{"formula": "FeSnY₃", "sg": "Pm3̄m", "xc": "PET-OMat-S (machine-learned potential)", "K0 [GPa]": 54}
{"formula": "Al₃AsGaP₃", "sg": "R3m", "xc": "DFT-HSE06", "K0 [GPa]": 86}
{"formula": "Bi₃La₂PdRh₄", "sg": "P4̄m2", "xc": "DFT-r2SCAN", "K0 [GPa]": 107}
{"formula": "In2GaPSb2", "sg": "I-4m2", "xc": "MACE-MPA-0 (machine-learned potential)", "K0 [GPa]": 50}
{"formula": "Sc2SbS", "sg": "Pmmn", "xc": "PET-OMAD-S (machine-learned potential)", "K0 [GPa]": 77}
{"formula": "Al₃CuRu₄", "sg": "P4/mmm", "xc": "MACE-MPA-0 (machine-learned potential)", "K0 [GPa]": 199}
{"formula": "Te₅V", "sg": "Cmcm", "xc": "r²SCAN+rVV10", "K0 [GPa]": 25}
{"formula": "As4S2TeSeCl4", "sg": "Cm", "xc": "PET-OMat-S+D3(BJ) (machine-learned potential)", "remark": "doubtful: it relaxed to a cell whose proportions differ from the given one's by over 8%", "K0 [GPa]": 26}